Simulation summary

NiIn2AlO6 (R3) was studied in CHGNet 0.3.0 (machine-learned potential), where its incompressibility equals 112 GPa. TiNbSb (I4mm) was studied in vdW-DF-cx (remark: without LO-TO splitting), where its top zone-centre optical mode equals 240 cm⁻¹. ordered YSi0.5Ge0.5 (Amm2) was studied in HSE06 hybrid DFT, where its density of states within about 0.2 eV of the Fermi energy equals 0.377 states/eV per atom and its mean Fermi velocity ⟨vF⟩ equals 6.122 10⁵ m/s. As measured, CdGeP2 (I-42d) has a band gap of 1.72 eV (chalcopyrite, 300 K, direct, undoped). Within TASK, chalcopyrite cadmium germanium phosphide (I-42d) is found to have a calculated direct band gap of 1.830 eV.